Simulation summary

Si-III, +2% (001) biaxial strain, out-of-plane dimension fixed; DFT (LDA); lowest zone-center optical phonon frequency (negative if imaginary) 154.6 cm-1
Pb₂Bi₂Se₅ (P3̄m1), (0001) plane strained biaxially by -2%; rev-vdW-DF2; strain-induced change in total energy 6.111 meV per atom; mean biaxial stress (tension positive) -1.600 GPa